| Compound | Symmetry | System | Theory | Remark | Substitution energy E_sub [eV] |
|---|---|---|---|---|---|
| ordered Hg0.625Zn0.375Te | P1 | Al substitutional on Zn (site 2 of 3), 1 in 6 | TM | doubtful: it includes the strain energy of another functional's geometry | 0.64 |
| chalcopyrite ZGP | - | Rh substitutional on Ge, 1 in 10 | r2SCAN+rVV10 | - | 0.89 |
| Cd2Ge2P3As | C2 | Te substitutional on As, 1 in 4 | MACE-MPA-0 (machine-learned potential) | - | 0.22 |
| AlB2-type plutonium diboride | - | N substitutional on B, 1 in 24 | DFT-LDA | not the ground state; doubtful: it includes the strain energy of another functional's geometry | -0.75 |